Relaxed structures from a DFT study of an adlayer of atomic Ni on Ni/Si-terminated NiSi(010) (axes b < a < c)

They can include metastable forms and reference structures, such as a clean host or a free molecule. Learned potentials proposed many of the starting structures, and made any amorphous part.

A slab (Ni52Si40), relaxed in rev-vdW-DF2 with the first 32 atoms held:
92
Lattice="11.2008 0 0 -5.6004 10.3126 0 0 0 22.5" pbc="T T F"
Ni 1.742 0.04 6
Ni 7.342 0.04 6
Si -0.473 0.931 6
Si 5.128 0.931 6
Ni 1.058 2.618 6
Ni 6.659 2.618 6
Si 3.273 3.509 6
Si 8.873 3.509 6
Ni 1.742 5.196 6
Ni 7.343 5.196 6
Si -0.473 6.087 6
Si 5.128 6.087 6
Ni 1.058 7.774 6
Ni 6.659 7.774 6
Si -2.328 8.666 6
Si 3.273 8.666 6
Si 2.328 1.647 7.682
Si 7.928 1.647 7.682
Ni -1.058 2.538 7.682
Ni 4.542 2.538 7.682
Si 0.473 4.225 7.682
Si 6.073 4.225 7.682
Ni -1.742 5.117 7.682
Ni 3.858 5.117 7.682
Si -3.273 6.803 7.682
Si 2.328 6.803 7.682
Ni -1.058 7.695 7.682
Ni 4.542 7.695 7.682
Si 0.473 9.382 7.682
Si 6.073 9.382 7.682
Ni -1.742 10.273 7.682
Ni 3.858 10.273 7.682
Ni 1.754 0.02 9.349
Si -0.425 0.851 9.329
Ni 1.098 2.629 9.337
Si 8.843 3.549 9.293
Ni 7.338 0.054 9.359
Si 5.096 0.953 9.368
Ni 6.645 2.635 9.366
Si 3.261 3.563 9.389
Ni 7.298 5.217 9.36
Ni 1.715 5.261 9.428
Si -0.498 6.125 9.404
Si 5.073 6.113 9.389
Ni 1.063 7.823 9.353
Ni 6.685 7.77 9.372
Si -2.29 8.649 9.38
Si 3.309 8.707 9.385
Ni -0.978 2.471 10.745
Si 8.1 1.67 10.871
Si 5.907 4.274 10.943
Si 2.307 1.628 11.035
Ni 4.5 2.507 10.986
Si 0.386 4.208 10.986
Ni -1.787 4.992 10.977
Si -3.112 6.785 10.962
Ni 4.568 7.655 11.025
Si 6.063 9.368 11.029
Si 0.442 9.492 11.024
Ni -1.81 10.239 10.968
Ni 3.759 5.17 11.144
Si 2.335 7.025 11.067
Ni -1.013 7.703 11.079
Ni 3.931 10.235 11.098
Ni 6.97 2.854 12.37
Ni 7.166 5.299 12.495
Ni 1.494 5.452 12.472
Ni 6.882 7.778 12.519
Ni 7.351 0.35 12.551
Ni 0.894 2.509 12.568
Ni -3.877 10.3 12.635
Ni 1.008 8.03 12.687
Ni 9.283 2.131 12.877
Si 2.811 3.765 12.861
Si 5.239 6.303 12.984
Ni -0.594 10.031 13.019
Ni 3.434 1.68 13.14
Ni -0.647 4.333 13.109
Ni 4.971 3.994 13.153
Ni -2.044 6.434 13.19
Ni 3.211 7.019 13.232
Si -2.382 8.692 13.164
Ni 4.895 8.911 13.18
Si -0.3 0.739 13.31
Si 5.595 1.735 13.795
Si 8.445 4.033 13.818
Si 2.825 9.165 13.891
Si 0.084 6.227 14.059
Ni -0.691 8.218 14.534
Ni 7.645 2 14.598
Ni 0.989 10.049 14.799
Ni 1.592 7.629 15.057

A slab (Ni52Si40), relaxed in rev-vdW-DF2 with the first 32 atoms held:
92
Lattice="11.2008 0 0 -5.6004 10.3126 0 0 0 22.5" pbc="T T F"
Ni 1.742 0.04 6
Ni 7.342 0.04 6
Si -0.473 0.931 6
Si 5.128 0.931 6
Ni 1.058 2.618 6
Ni 6.659 2.618 6
Si 3.273 3.509 6
Si 8.873 3.509 6
Ni 1.742 5.196 6
Ni 7.343 5.196 6
Si -0.473 6.087 6
Si 5.128 6.087 6
Ni 1.058 7.774 6
Ni 6.659 7.774 6
Si -2.328 8.666 6
Si 3.273 8.666 6
Si 2.328 1.647 7.682
Si 7.928 1.647 7.682
Ni -1.058 2.538 7.682
Ni 4.542 2.538 7.682
Si 0.473 4.225 7.682
Si 6.073 4.225 7.682
Ni -1.742 5.117 7.682
Ni 3.858 5.117 7.682
Si -3.273 6.803 7.682
Si 2.328 6.803 7.682
Ni -1.058 7.695 7.682
Ni 4.542 7.695 7.682
Si 0.473 9.382 7.682
Si 6.073 9.382 7.682
Ni -1.742 10.273 7.682
Ni 3.858 10.273 7.682
Ni 1.739 5.217 9.345
Ni 7.353 5.168 9.349
Si 5.178 6.012 9.313
Ni 6.7 7.78 9.335
Si 3.227 8.714 9.286
Ni 1.717 0.104 9.428
Ni 7.295 0.068 9.381
Si -0.505 0.972 9.418
Si 5.078 0.961 9.404
Ni 6.685 2.619 9.387
Ni 1.061 2.666 9.353
Si 3.31 3.544 9.381
Si 8.912 3.489 9.38
Si -0.497 6.098 9.361
Ni 1.042 7.786 9.357
Si -2.342 8.717 9.379
Ni 4.6 7.637 10.706
Si 2.473 6.838 10.912
Si 8.084 1.667 11.001
Si 2.356 1.865 11.049
Si 6.029 4.241 11.038
Si 0.479 4.346 11.025
Ni -1.803 5.075 10.968
Ni 3.899 5.078 11.021
Si -3.292 6.747 11.022
Ni -1.112 7.648 10.968
Si 0.328 9.37 10.952
Si 5.979 9.359 10.969
Ni 3.8 10.149 11.006
Ni 4.566 2.502 11.065
Ni -1.01 2.564 11.089
Ni -1.818 10.31 11.137
Ni 1.538 0.278 12.42
Ni 7.149 0.162 12.458
Ni 6.799 2.648 12.538
Ni 6.496 7.611 12.525
Ni 1.443 8.012 12.515
Ni 1.805 5.481 12.597
Ni 1.029 2.844 12.674
Ni 7.255 5.147 12.671
Si -2.785 8.859 12.789
Ni 3.793 7.286 12.877
Si 5.23 1.105 12.996
Ni -0.571 4.819 12.993
Si 8.783 3.552 13.146
Ni -2.139 6.775 13.118
Ni -0.621 9.092 13.133
Ni 5.104 9.463 13.131
Ni 9.199 1.28 13.194
Ni 3.22 1.804 13.236
Ni 4.855 3.971 13.186
Si 2.998 9.267 13.566
Si 5.491 6.049 13.784
Si 0.054 6.815 13.77
Si 0.138 1.078 14.028
Si 2.742 3.823 13.95
Ni -0.702 3.048 14.516
Ni 3.423 5.765 14.596
Ni 0.942 4.887 14.821
Ni 1.537 2.407 15.166

A slab (Ni52Si40), relaxed in rev-vdW-DF2 with the first 32 atoms held:
92
Lattice="11.2008 0 0 -5.6004 10.3126 0 0 0 22.5" pbc="T T F"
Ni 1.742 0.04 6
Ni 7.342 0.04 6
Si -0.473 0.931 6
Si 5.128 0.931 6
Ni 1.058 2.618 6
Ni 6.659 2.618 6
Si 3.273 3.509 6
Si 8.873 3.509 6
Ni 1.742 5.196 6
Ni 7.343 5.196 6
Si -0.473 6.087 6
Si 5.128 6.087 6
Ni 1.058 7.774 6
Ni 6.659 7.774 6
Si -2.328 8.666 6
Si 3.273 8.666 6
Si 2.328 1.647 7.682
Si 7.928 1.647 7.682
Ni -1.058 2.538 7.682
Ni 4.542 2.538 7.682
Si 0.473 4.225 7.682
Si 6.073 4.225 7.682
Ni -1.742 5.117 7.682
Ni 3.858 5.117 7.682
Si -3.273 6.803 7.682
Si 2.328 6.803 7.682
Ni -1.058 7.695 7.682
Ni 4.542 7.695 7.682
Si 0.473 9.382 7.682
Si 6.073 9.382 7.682
Ni -1.742 10.273 7.682
Ni 3.858 10.273 7.682
Si 5.14 0.993 9.329
Ni 7.319 5.198 9.339
Si -0.445 6.051 9.309
Ni 1.079 7.778 9.326
Si -2.42 8.662 9.266
Ni 7.335 0.037 9.4
Ni 1.692 0.083 9.354
Si -0.473 0.974 9.382
Ni 1.097 2.664 9.399
Ni 6.694 2.651 9.362
Si 8.908 3.507 9.369
Si 3.341 3.565 9.444
Ni 1.762 5.23 9.416
Si 5.09 6.079 9.405
Ni 6.632 7.773 9.354
Si 3.305 8.673 9.387
Ni -1.091 7.63 10.771
Ni -1.837 10.241 10.786
Si 8.102 1.648 10.903
Ni -1.78 5.07 10.923
Si 0.263 9.357 10.883
Si 2.418 1.707 11.032
Ni 4.65 2.506 11.028
Si 0.371 4.301 10.999
Si -3.26 6.77 10.983
Ni 4.59 7.662 11.042
Si 6.094 9.366 11.047
Ni 3.916 10.219 11.02
Ni -1.005 2.483 11.117
Si 6.093 4.291 11.066
Si 2.328 6.948 11.076
Ni 3.876 5.175 11.199
Ni 7.048 0.2 12.285
Ni 7.034 2.722 12.491
Ni 1.149 2.828 12.545
Ni 1.488 5.458 12.63
Ni 6.846 7.813 12.626
Ni 0.809 7.909 12.599
Ni -3.728 10.305 12.596
Ni 7.436 5.223 12.723
Si -0.117 1.065 12.865
Si 5.337 6.213 12.946
Ni -1.908 6.985 12.869
Ni -0.98 9.788 12.955
Ni 3.432 1.8 13.128
Ni -0.743 4.338 13.059
Ni 3.309 7.098 13.147
Ni 5.136 3.946 13.232
Si 2.984 3.982 13.191
Ni 4.929 9.238 13.151
Ni 8.958 1.302 13.278
Si 5.56 1.486 13.608
Si 2.759 9.229 13.633
Si 8.561 3.496 13.906
Si -2.782 8.776 13.951
Si -0.066 6.176 14.15
Ni 0.847 9.922 14.566
Ni -2.178 5.531 14.684
Ni 1.595 7.568 14.838
Ni -0.803 8.169 14.774

A slab (Ni52Si40), relaxed in rev-vdW-DF2 with the first 32 atoms held:
92
Lattice="11.2008 0 0 -5.6004 10.3126 0 0 0 22.5" pbc="T T F"
Ni 1.742 0.04 6
Ni 7.342 0.04 6
Si -0.473 0.931 6
Si 5.128 0.931 6
Ni 1.058 2.618 6
Ni 6.659 2.618 6
Si 3.273 3.509 6
Si 8.873 3.509 6
Ni 1.742 5.196 6
Ni 7.343 5.196 6
Si -0.473 6.087 6
Si 5.128 6.087 6
Ni 1.058 7.774 6
Ni 6.659 7.774 6
Si -2.328 8.666 6
Si 3.273 8.666 6
Si 2.328 1.647 7.682
Si 7.928 1.647 7.682
Ni -1.058 2.538 7.682
Ni 4.542 2.538 7.682
Si 0.473 4.225 7.682
Si 6.073 4.225 7.682
Ni -1.742 5.117 7.682
Ni 3.858 5.117 7.682
Si -3.273 6.803 7.682
Si 2.328 6.803 7.682
Ni -1.058 7.695 7.682
Ni 4.542 7.695 7.682
Si 0.473 9.382 7.682
Si 6.073 9.382 7.682
Ni -1.742 10.273 7.682
Ni 3.858 10.273 7.682
Si 5.157 0.838 9.324
Si -0.455 0.975 9.326
Si 3.242 3.535 9.314
Si -0.435 6.094 9.302
Si 3.247 8.586 9.339
Si -2.337 8.719 9.331
Ni 7.326 0.023 9.35
Ni 1.708 0.062 9.396
Ni 6.712 2.586 9.358
Ni 1.055 2.669 9.391
Si 8.92 3.564 9.398
Ni 1.733 5.234 9.36
Ni 7.321 5.249 9.37
Si 5.025 6.198 9.417
Ni 1.096 7.8 9.357
Ni 6.669 7.804 9.441
Si 5.801 4.166 10.73
Ni 4.585 2.392 10.797
Ni -0.94 7.715 10.828
Ni 3.85 10.189 10.771
Si 7.993 1.508 11.028
Si 2.448 1.722 10.959
Ni -1.022 2.464 11.034
Si 0.346 4.347 11.035
Ni 3.715 5.04 11.018
Ni -1.737 5.277 10.958
Si 6.004 9.369 11.087
Si 0.461 9.464 11.119
Ni -1.747 10.211 11.053
Si 2.226 6.801 11.185
Si -3.09 7.182 11.23
Ni 4.376 7.733 11.167
Ni 7.771 3.67 11.594
Ni 6.163 6.15 11.595
Ni 1.552 0.385 12.483
Ni 1.247 2.898 12.473
Ni 2.005 10.19 12.639
Ni 0.865 7.871 12.715
Ni 1.432 5.359 12.78
Ni 3.849 1.825 12.99
Ni 5.458 3.993 13.003
Si -0.714 6.257 12.971
Ni -4.344 8.213 12.951
Ni -1.915 8.233 13.005
Ni 4.7 9.952 12.979
Ni -1.034 3.986 13.136
Ni -3.022 5.807 13.141
Si 6.283 1.822 13.16
Ni 8.838 1.856 13.181
Ni 3.897 6.075 13.21
Si 3.086 8.265 13.231
Ni -0.351 10.096 13.238
Si 3.108 3.908 13.499
Si -0.157 1.657 13.757
Si 7.852 3.735 13.929
Si 6.041 6.189 13.934
Si -2.5 10.172 14.109
Ni 2.008 1.921 14.542
Ni 4.968 8.061 14.453
Ni -4.737 10.023 14.669

A slab (Ni56Si40), relaxed in rev-vdW-DF2 with the first 32 atoms held:
96
Lattice="11.2008 0 0 -5.6004 10.3126 0 0 0 22.5" pbc="T T F"
Ni 1.742 0.04 6
Ni 7.342 0.04 6
Si -0.473 0.931 6
Si 5.128 0.931 6
Ni 1.058 2.618 6
Ni 6.659 2.618 6
Si 3.273 3.509 6
Si 8.873 3.509 6
Ni 1.742 5.196 6
Ni 7.343 5.196 6
Si -0.473 6.087 6
Si 5.128 6.087 6
Ni 1.058 7.774 6
Ni 6.659 7.774 6
Si -2.328 8.666 6
Si 3.273 8.666 6
Si 2.328 1.647 7.682
Si 7.928 1.647 7.682
Ni -1.058 2.538 7.682
Ni 4.542 2.538 7.682
Si 0.473 4.225 7.682
Si 6.073 4.225 7.682
Ni -1.742 5.117 7.682
Ni 3.858 5.117 7.682
Si -3.273 6.803 7.682
Si 2.328 6.803 7.682
Ni -1.058 7.695 7.682
Ni 4.542 7.695 7.682
Si 0.473 9.382 7.682
Si 6.073 9.382 7.682
Ni -1.742 10.273 7.682
Ni 3.858 10.273 7.682
Si -2.426 8.647 9.247
Ni 1.694 0.064 9.34
Si 5.206 0.96 9.283
Si -0.474 6.036 9.349
Ni 1.069 7.768 9.321
Ni 6.622 7.791 9.348
Ni 7.362 0.041 9.364
Si -0.496 0.994 9.417
Ni 1.08 2.677 9.44
Ni 6.739 2.654 9.39
Si 8.93 3.534 9.419
Si 3.298 3.572 9.371
Ni 1.731 5.224 9.37
Ni 7.321 5.212 9.378
Si 5.099 6.079 9.38
Si 3.281 8.655 9.356
Ni -1.753 10.192 10.748
Ni -1.088 7.663 10.763
Si 2.514 1.617 10.876
Ni 4.646 2.496 10.876
Si 0.386 9.357 10.925
Si 8.041 1.618 11.02
Si 6.009 4.278 11.034
Si -3.279 6.866 11.004
Ni 4.602 7.676 10.981
Ni 3.851 10.182 10.978
Si 0.401 4.413 11.134
Ni -1.781 5.095 11.069
Ni 3.813 5.154 11.062
Si 2.263 6.87 11.062
Si 6.061 9.435 11.072
Ni -1.011 2.557 11.151
Ni 1.428 2.815 12.32
Ni 1.967 0.034 12.549
Ni 7.205 0.004 12.514
Ni 6.754 2.64 12.525
Ni 7.245 5.342 12.609
Ni 0.708 7.733 12.559
Ni 6.716 7.887 12.688
Ni 1.662 5.371 12.775
Si 5.108 6.306 12.944
Ni -1.977 7.028 12.873
Ni -0.929 9.539 12.861
Ni 3.635 1.846 12.96
Si 8.707 3.675 12.988
Ni 3.239 7.707 12.952
Ni 4.925 4.055 13.143
Ni 9.046 1.415 13.209
Ni 4.879 9.566 13.177
Si 0.066 1.357 13.356
Ni -0.364 3.785 13.519
Si 5.588 1.219 13.763
Si 2.818 3.741 13.965
Si -0.06 6.024 14.09
Si -2.83 8.64 14.119
Si 2.889 9.497 14.261
Ni 3.457 5.803 14.391
Ni -2.133 5.332 14.462
Ni 1.859 1.824 14.601
Ni 1.665 7.444 14.712
Ni -4.54 9.875 14.737
Ni 3.707 0.221 14.834
Ni -0.801 7.991 14.827
Ni 0.74 9.749 14.805

A slab (Ni56Si40), relaxed in rev-vdW-DF2 with the first 32 atoms held:
96
Lattice="11.2008 0 0 -5.6004 10.3126 0 0 0 22.5" pbc="T T F"
Ni 1.742 0.04 6
Ni 7.342 0.04 6
Si -0.473 0.931 6
Si 5.128 0.931 6
Ni 1.058 2.618 6
Ni 6.659 2.618 6
Si 3.273 3.509 6
Si 8.873 3.509 6
Ni 1.742 5.196 6
Ni 7.343 5.196 6
Si -0.473 6.087 6
Si 5.128 6.087 6
Ni 1.058 7.774 6
Ni 6.659 7.774 6
Si -2.328 8.666 6
Si 3.273 8.666 6
Si 2.328 1.647 7.682
Si 7.928 1.647 7.682
Ni -1.058 2.538 7.682
Ni 4.542 2.538 7.682
Si 0.473 4.225 7.682
Si 6.073 4.225 7.682
Ni -1.742 5.117 7.682
Ni 3.858 5.117 7.682
Si -3.273 6.803 7.682
Si 2.328 6.803 7.682
Ni -1.058 7.695 7.682
Ni 4.542 7.695 7.682
Si 0.473 9.382 7.682
Si 6.073 9.382 7.682
Ni -1.742 10.273 7.682
Ni 3.858 10.273 7.682
Ni 1.696 0.034 9.307
Si 5.175 0.977 9.297
Si -0.461 6.069 9.333
Ni 1.072 7.787 9.326
Ni 6.64 7.781 9.343
Si -2.407 8.622 9.262
Si 3.286 8.679 9.343
Ni 7.349 0.063 9.385
Si -0.481 0.982 9.405
Ni 1.075 2.663 9.392
Ni 6.703 2.656 9.383
Si 8.911 3.524 9.384
Si 3.312 3.564 9.386
Ni 1.742 5.232 9.429
Ni 7.314 5.205 9.378
Si 5.131 6.069 9.357
Ni -1.796 10.211 10.726
Ni -1.097 7.659 10.827
Ni 4.616 7.672 10.945
Si 0.347 9.381 10.908
Si 2.239 1.454 11.011
Si 8.072 1.679 11.006
Ni 4.59 2.462 10.95
Ni -1.824 5.128 10.983
Si 2.326 6.963 11.05
Ni 3.866 10.194 10.968
Ni -0.968 2.602 11.101
Si 6.056 4.204 11.093
Ni 3.923 5.249 11.098
Si -3.317 6.854 11.053
Si 6.073 9.374 11.062
Si 0.318 4.535 11.218
Ni 2.275 3.56 11.533
Ni 7.117 0.179 12.439
Ni 0.828 7.902 12.58
Ni -3.613 10.135 12.559
Ni 6.965 2.713 12.683
Ni 7.348 5.225 12.662
Ni 1.734 5.575 12.804
Ni 6.706 7.772 12.762
Ni -0.991 9.556 12.831
Si 9.048 3.66 12.907
Ni -1.98 6.939 12.943
Ni 3.375 1.792 12.992
Si 5.193 6.114 12.981
Ni 3.38 7.566 12.986
Ni 9.214 1.358 13.123
Ni 4.823 3.829 13.13
Ni 4.96 9.507 13.154
Si 0.282 1.26 13.285
Ni 0.194 3.556 13.35
Si 5.435 1.349 13.631
Si 2.594 3.744 13.931
Si -0.007 6.074 14.035
Si 2.862 9.489 14.009
Si -2.823 8.541 14.21
Ni -1.921 5.151 14.482
Ni 3.523 5.69 14.456
Ni 1.746 7.486 14.726
Ni 0.741 9.863 14.665
Ni 3.697 0.188 14.835
Ni 1.812 1.832 14.768
Ni -0.718 8.047 14.786
Ni -4.494 9.844 14.784

A slab (Ni56Si40), relaxed in rev-vdW-DF2 with the first 32 atoms held:
96
Lattice="11.2008 0 0 -5.6004 10.3126 0 0 0 22.5" pbc="T T F"
Ni 1.742 0.04 6
Ni 7.342 0.04 6
Si -0.473 0.931 6
Si 5.128 0.931 6
Ni 1.058 2.618 6
Ni 6.659 2.618 6
Si 3.273 3.509 6
Si 8.873 3.509 6
Ni 1.742 5.196 6
Ni 7.343 5.196 6
Si -0.473 6.087 6
Si 5.128 6.087 6
Ni 1.058 7.774 6
Ni 6.659 7.774 6
Si -2.328 8.666 6
Si 3.273 8.666 6
Si 2.328 1.647 7.682
Si 7.928 1.647 7.682
Ni -1.058 2.538 7.682
Ni 4.542 2.538 7.682
Si 0.473 4.225 7.682
Si 6.073 4.225 7.682
Ni -1.742 5.117 7.682
Ni 3.858 5.117 7.682
Si -3.273 6.803 7.682
Si 2.328 6.803 7.682
Ni -1.058 7.695 7.682
Ni 4.542 7.695 7.682
Si 0.473 9.382 7.682
Si 6.073 9.382 7.682
Ni -1.742 10.273 7.682
Ni 3.858 10.273 7.682
Si 5.196 0.942 9.265
Ni 6.711 2.648 9.344
Si 3.196 3.509 9.283
Ni 1.68 5.245 9.347
Si 5.181 6.116 9.285
Si -2.343 8.6 9.347
Ni 1.705 0.033 9.357
Ni 7.357 0.062 9.365
Si -0.511 0.956 9.427
Ni 1.03 2.654 9.426
Si 8.923 3.522 9.399
Ni 7.351 5.22 9.377
Si -0.509 6.108 9.397
Ni 1.076 7.78 9.376
Ni 6.691 7.799 9.373
Si 3.285 8.689 9.361
Ni 3.779 5.128 10.742
Ni 4.573 2.492 10.807
Ni -1.746 10.224 10.765
Si 2.448 1.621 10.918
Si 5.955 4.236 10.916
Ni 4.612 7.66 10.893
Si 0.392 9.378 10.921
Ni -1.777 5.077 11.047
Ni -1.097 7.633 11.045
Ni 3.796 10.237 11.022
Si 7.959 1.735 11.067
Ni -1.036 2.552 11.121
Si 0.474 4.378 11.126
Si -3.261 6.855 11.132
Si 2.382 6.871 11.068
Si 6.051 9.404 11.07
Ni 1.957 0.013 12.531
Ni 7.068 0.228 12.505
Ni 1.428 2.778 12.47
Ni 7.025 5.285 12.552
Ni 1.033 7.901 12.564
Ni 6.534 2.727 12.661
Ni 4.61 4.461 12.795
Ni 1.936 5.284 12.786
Ni 6.606 7.759 12.776
Si 8.579 3.744 12.913
Ni -0.823 9.667 12.851
Ni 3.736 1.768 12.961
Ni 3.684 7.198 13.04
Ni 4.967 9.562 13.115
Ni 9.051 1.489 13.195
Ni -0.486 4.032 13.235
Ni -2.053 6.344 13.205
Si 0.05 1.347 13.5
Si 2.853 9.2 13.65
Si -2.666 8.491 13.758
Si 0.102 6.081 13.87
Si 5.514 6.175 14.007
Si 5.629 1.182 14.121
Si 2.816 3.572 14.136
Ni 1.949 1.575 14.626
Ni -0.653 7.992 14.573
Ni 4.975 3.229 14.723
Ni 1.855 7.264 14.711
Ni -4.39 9.604 14.679
Ni 3.535 5.55 14.808
Ni 0.983 9.622 14.777
Ni 3.753 0 14.889

A slab (Ni56Si40), relaxed in rev-vdW-DF2 with the first 32 atoms held:
96
Lattice="11.2008 0 0 -5.6004 10.3126 0 0 0 22.5" pbc="T T F"
Ni 1.742 0.04 6
Ni 7.342 0.04 6
Si -0.473 0.931 6
Si 5.128 0.931 6
Ni 1.058 2.618 6
Ni 6.659 2.618 6
Si 3.273 3.509 6
Si 8.873 3.509 6
Ni 1.742 5.196 6
Ni 7.343 5.196 6
Si -0.473 6.087 6
Si 5.128 6.087 6
Ni 1.058 7.774 6
Ni 6.659 7.774 6
Si -2.328 8.666 6
Si 3.273 8.666 6
Si 2.328 1.647 7.682
Si 7.928 1.647 7.682
Ni -1.058 2.538 7.682
Ni 4.542 2.538 7.682
Si 0.473 4.225 7.682
Si 6.073 4.225 7.682
Ni -1.742 5.117 7.682
Ni 3.858 5.117 7.682
Si -3.273 6.803 7.682
Si 2.328 6.803 7.682
Ni -1.058 7.695 7.682
Ni 4.542 7.695 7.682
Si 0.473 9.382 7.682
Si 6.073 9.382 7.682
Ni -1.742 10.273 7.682
Ni 3.858 10.273 7.682
Si -0.468 0.943 9.331
Si 8.827 3.5 9.329
Ni 7.307 5.235 9.346
Si -0.47 6.111 9.324
Si 3.274 8.654 9.34
Ni 7.32 0.034 9.354
Ni 1.74 0.076 9.416
Si 5.132 0.906 9.38
Ni 1.08 2.64 9.353
Ni 6.664 2.632 9.366
Si 3.305 3.522 9.351
Ni 1.73 5.204 9.385
Si 5.134 6.095 9.368
Ni 1.089 7.781 9.364
Ni 6.676 7.821 9.377
Si -2.317 8.717 9.385
Ni -1.087 2.473 10.911
Si 0.285 4.258 10.918
Ni -1.846 5.114 10.861
Ni -1.013 7.673 10.902
Ni 3.806 10.228 10.887
Si 7.931 1.606 11.016
Si 2.424 1.778 11.003
Ni 4.669 2.505 10.975
Ni 3.897 5.02 10.964
Si -3.301 6.845 11.046
Si 2.471 6.806 10.986
Ni 4.582 7.669 10.962
Si 5.979 9.477 11.049
Si 6.121 4.283 11.094
Si 0.506 9.368 11.073
Ni -1.7 10.292 11.098
Ni 1.593 5.248 12.423
Ni 1.619 0.327 12.534
Ni 0.992 2.792 12.509
Ni 6.794 2.638 12.642
Ni 1.214 7.72 12.593
Ni 6.535 7.863 12.602
Ni 1.801 10.284 12.711
Ni 7.447 5.164 12.767
Ni -1.017 4.191 12.92
Si 5.263 1.038 12.964
Ni 9.151 1.712 13.038
Ni 3.377 2.423 13.009
Ni 3.749 6.479 13.026
Ni -2.053 6.968 12.952
Ni 4.981 4.233 13.147
Ni -0.609 9.097 13.14
Ni 4.791 9.791 13.069
Si -2.816 8.948 13.529
Si -0.132 6.254 13.83
Si 2.955 8.543 13.774
Si -0.069 1.42 14.012
Si 5.769 6.08 14.024
Si 8.345 3.468 14.112
Si 2.875 4.334 14.132
Ni 3.532 0.498 14.346
Ni 0.668 4.238 14.616
Ni 1.971 6.461 14.624
Ni 5.005 8.047 14.653
Ni 1.859 2.126 14.775
Ni -2.128 5.448 14.752
Ni -3.754 7.298 14.815
Ni -4.487 9.853 14.78

A slab (Ni60Si40), relaxed in rev-vdW-DF2 with the first 32 atoms held:
100
Lattice="11.2008 0 0 -5.6004 10.3126 0 0 0 22.5" pbc="T T F"
Ni 1.742 0.04 6
Ni 7.342 0.04 6
Si -0.473 0.931 6
Si 5.128 0.931 6
Ni 1.058 2.618 6
Ni 6.659 2.618 6
Si 3.273 3.509 6
Si 8.873 3.509 6
Ni 1.742 5.196 6
Ni 7.343 5.196 6
Si -0.473 6.087 6
Si 5.128 6.087 6
Ni 1.058 7.774 6
Ni 6.659 7.774 6
Si -2.328 8.666 6
Si 3.273 8.666 6
Si 2.328 1.647 7.682
Si 7.928 1.647 7.682
Ni -1.058 2.538 7.682
Ni 4.542 2.538 7.682
Si 0.473 4.225 7.682
Si 6.073 4.225 7.682
Ni -1.742 5.117 7.682
Ni 3.858 5.117 7.682
Si -3.273 6.803 7.682
Si 2.328 6.803 7.682
Ni -1.058 7.695 7.682
Ni 4.542 7.695 7.682
Si 0.473 9.382 7.682
Si 6.073 9.382 7.682
Ni -1.742 10.273 7.682
Ni 3.858 10.273 7.682
Si -0.434 0.931 9.307
Si 5.167 0.921 9.342
Si 8.798 3.53 9.283
Si -0.435 6.108 9.301
Si -2.356 8.659 9.339
Ni 7.345 0.043 9.354
Ni 1.731 0.05 9.386
Ni 1.109 2.647 9.375
Ni 6.665 2.651 9.356
Si 3.299 3.547 9.359
Ni 1.743 5.23 9.375
Ni 7.27 5.238 9.363
Si 5.076 6.111 9.404
Ni 1.102 7.787 9.353
Ni 6.653 7.786 9.394
Si 3.285 8.628 9.375
Ni -1.059 2.536 10.774
Ni -1.814 5.119 10.805
Ni 4.639 2.525 10.906
Ni -1.01 7.673 10.86
Ni -1.728 10.216 10.902
Ni 3.829 10.262 10.867
Si 2.461 1.702 10.992
Si 7.958 1.687 11.03
Si 0.366 4.296 10.963
Ni 3.814 5.082 11.007
Si 0.567 9.315 11.041
Si 5.971 9.415 11.023
Si 6.09 4.28 11.116
Si -3.298 6.817 11.075
Ni 4.499 7.652 11.054
Si 2.314 6.842 11.153
Ni 0.957 2.611 12.428
Ni 1.682 0.169 12.504
Ni 1.59 5.197 12.631
Ni 6.562 7.835 12.617
Ni 1.911 10.307 12.608
Ni 6.748 2.603 12.71
Ni 7.481 5.152 12.747
Ni 3.785 1.516 12.923
Ni 9.423 1.742 12.904
Ni -0.987 4.261 12.88
Ni -1.869 6.769 12.873
Ni 1.093 7.683 12.909
Ni -0.609 9.47 12.924
Ni 4.826 9.757 13.048
Ni 4.84 4.227 13.065
Ni 3.586 6.566 13.189
Si -2.677 8.828 13.484
Si 2.782 3.589 13.664
Si 2.973 8.682 13.953
Si 5.768 1.003 14.112
Si 0.041 1.269 14.145
Si 0.029 5.954 14.149
Si 5.711 6.019 14.068
Si 8.538 3.353 14.17
Ni 0.647 3.714 14.566
Ni 7.897 1.21 14.69
Ni 2.14 1.673 14.719
Ni 5.068 8.035 14.659
Ni 6.521 4 14.823
Ni -2.089 5.395 14.843
Ni -3.665 7.207 14.779
Ni -1.027 7.845 14.841
Ni 0.941 9.302 14.794
Ni -4.348 9.67 14.758
Ni 4.482 2.632 14.947
Ni -1.729 10.304 14.971
